First-principles data

compound & space group & case & functional & remark & result & experimental value \\
\hline
BeCd5S4Se2 & Cm & - & DFT (PBEsol) & - & lowest optical phonon at the zone centre (negative if imaginary) 36.90 cm⁻¹ & - \\
PbSiGe6 & I-4 & +3% biaxial strain in the (001) plane & GFN1-xTB (tight binding) & - & lowest optical phonon at the zone centre (negative if imaginary) 53.62 cm⁻¹ & - \\
Sn$_2$F$_3$Br & Cmcm & constrained to the Sn$_2$F$_3$I lattice & DFT (PBEsol) & - & lowest optical phonon at the zone centre (negative if imaginary) -36.72 cm⁻¹; mean electronic relative permittivity 4.286; long-wavelength refractive index (mean over directions) 2.070 & - \\
NiAs-type SnCu & P63/mmc & -2.4% biaxial strain in the (10-10) plane & HSE03 & - & lowest optical phonon at the zone centre (negative if imaginary) 110.1 cm⁻¹ & - \\
ordered Si$_{0.5}$Ge$_{0.5}$ & Amm2 & - & hybrid DFT (HSE06) & - & lowest optical phonon at the zone centre (negative if imaginary) 76.43 cm⁻¹ & - \\
MgCaGe & F$\bar{4}$3m & - & PBEsol+D3 & - & lowest optical phonon at the zone centre (negative if imaginary) 213.2 cm⁻¹ & - \\
Ca3SeC3 & P-6m2 & -2.25% uniaxial strain along [0001] & WC & - & lowest optical phonon at the zone centre (negative if imaginary) 75.34 cm⁻¹ & - \\
Co3CuAl2 & P4mm & +1.5% biaxial strain in the (001) plane & MACE-MPA-0 (machine-learned potential) & - & lowest optical phonon at the zone centre (negative if imaginary) 120.3 cm⁻¹ & - \\
Cd$_3$Hg$_4$Se$_2$Te$_5$ & R3m & - & DFT (r2SCAN) & - & lowest optical phonon at the zone centre (negative if imaginary) 13.36 cm⁻¹ & - \\
L10 CuAu & P4/mmm & uniaxial [110] strain of +2%, laterally clamped & PET-OMat-S (machine-learned potential) & - & lowest optical phonon at the zone centre (negative if imaginary) 134.6 cm⁻¹ & - \\
NbInNa$_2$O$_4$ & I$\bar{4}$2m & - & GAM & doubtful: it relaxed to a cell whose proportions differ from the given one's by over 8% & lowest optical phonon at the zone centre (negative if imaginary) -71.54 cm⁻¹; mean electronic relative permittivity 3.824; long-wavelength refractive index (mean over directions) 1.955; birefringence (extraordinary less ordinary index) -0.171 & - \\
ordered CdS$_{0.75}$Se$_{0.125}$Te$_{0.125}$ & R3m & uniaxial strain ε = -1% along [0001] & DFT (r2SCAN) & - & lowest optical phonon at the zone centre (negative if imaginary) 16.89 cm⁻¹ & - \\
GeSc$_2$Se$_4$ & R3m & - & rVV10 & - & lowest optical phonon at the zone centre (negative if imaginary) 29.58 cm⁻¹ & - \\
ordered Zr$_{0.5}$Ti$_{0.5}$Te$_2$ & P2/m & - & rVV10 & - & lowest optical phonon at the zone centre (negative if imaginary) 64.89 cm⁻¹ & - \\
Ru$_2$SrGeAs & I4mm & under biaxial strain of +3% in the (001) plane, other dimensions fixed & DFT (r2SCAN) & - & lowest optical phonon at the zone centre (negative if imaginary) 99.87 cm⁻¹ & - \\
Mg$_2$Ba$_3$As$_4$ & C2/m & - & DFT (PBEsol) & - & lowest optical phonon at the zone centre (negative if imaginary) 53.79 cm⁻¹ & - \\
ordered BeCd$_{0.5}$Hg$_{0.5}$S$_2$ & I$\bar{4}$ & - & DFT (r2SCAN) & - & lowest optical phonon at the zone centre (negative if imaginary) 58.98 cm⁻¹; mean lattice thermal conductivity at 300 K 3.685 W/(m K); lattice thermal conductivity across the c axis at 300 K 3.961 W/(m K); mean lattice thermal conductivity at 300 K with a single isotope of each element 3.738 W/(m K) & - \\
InAgHg$_2$Se$_4$ & I$\bar{4}$2m & - & PET-OMAD-S (machine-learned potential) & - & lowest optical phonon at the zone centre (negative if imaginary) 21.25 cm⁻¹; mean lattice thermal conductivity at 300 K 0.551 W/(m K); lattice thermal conductivity across the c axis at 300 K 0.578 W/(m K); lattice thermal conductivity along the c axis at 300 K 0.498 W/(m K); mean lattice thermal conductivity at 300 K with a single isotope of each element 0.552 W/(m K) & - \\
zinc telluride & P6$_4$22 & - & DFT (PBEsol) & - & lowest optical phonon at the zone centre (negative if imaginary) 43.38 cm⁻¹ & - \\
RhYC$_2$ & Amm2 & uniaxial strain ε = -2% along [010] & hybrid DFT (HSE06) & - & lowest optical phonon at the zone centre (negative if imaginary) 146.1 cm⁻¹ & - \\
BiGa$_2$SbO$_8$ & Immm & constrained to the Al$_2$BiSbO$_8$ lattice & DFT (r2SCAN) & - & lowest optical phonon at the zone centre (negative if imaginary) 55.31 cm⁻¹ & - \\
ordered GaP$_{0.5}$As$_{0.25}$Sb$_{0.25}$ & P3m1 & uniaxial strain ε = +2% along [1$\bar{1}$00] & PET-OMat-S (machine-learned potential) & - & lowest optical phonon at the zone centre (negative if imaginary) 39.40 cm⁻¹ & - \\
SrSnS2 & P4/mmm & - & optB88-vdW & - & lowest optical phonon at the zone centre (negative if imaginary) -93.22 cm⁻¹ & - \\
AlGa$_2$PSb$_2$ & I$\bar{4}$m2 & - & DFT (PBEsol) & - & lowest optical phonon at the zone centre (negative if imaginary) 50.13 cm⁻¹ & - \\
W$_3$Nb$_2$Zr & P4/mmm & constrained to the MoNb$_2$W$_3$ lattice & hybrid DFT (HSE06) & - & lowest optical phonon at the zone centre (negative if imaginary) 53.31 cm⁻¹ & - \\
rock-salt ZnO & Fm-3m & -1.5% uniaxial strain along [111], other dimensions held & DFT (r2SCAN) & - & lowest optical phonon at the zone centre (negative if imaginary) 252.6 cm⁻¹; mean electronic relative permittivity 4.726; long-wavelength refractive index (mean over directions) 2.174; birefringence (extraordinary less ordinary index) -0.012 & unstrained ZnO (P63mc): refractive index = 1.99 (powder, at 589 nm, average index); unstrained ZnO (wurtzite, P63mc): electronic permittivity = 3.75; unstrained ZnO (zincite, P63mc): size of the birefringence = 0.016 (at 589 nm, natural crystal, 99.63% ZnO) \\
Ti4IrAu & P4/mmm & - & HISS & - & lowest optical phonon at the zone centre (negative if imaginary) 76.83 cm⁻¹ & - \\
BaAgSeF & P4/nmm & +3% uniaxial strain along [100], other dimensions held & DFT (PBEsol) & - & lowest optical phonon at the zone centre (negative if imaginary) 45.91 cm⁻¹ & - \\
Sc$_3$C & R$\bar{3}$m & - & MACE-MPA-0 (machine-learned potential) & - & lowest optical phonon at the zone centre (negative if imaginary) 61.58 cm⁻¹ & - \\
Al$_2$AuNb & P4/mmm & under biaxial strain of +2% in the (100) plane, other dimensions fixed & hybrid DFT (HSE06) & - & lowest optical phonon at the zone centre (negative if imaginary) 64.49 cm⁻¹ & - \\
GaAuHf & F$\bar{4}$3m & - & DFT (r2SCAN) & - & lowest optical phonon at the zone centre (negative if imaginary) 156.5 cm⁻¹; mean lattice thermal conductivity at 300 K 16.83 W/(m K); mean lattice thermal conductivity at 300 K with a single isotope of each element 16.98 W/(m K) & - \\
Hf4RhZn & P4/mmm & - & DFT (r2SCAN) & - & lowest optical phonon at the zone centre (negative if imaginary) 61.97 cm⁻¹ & - \\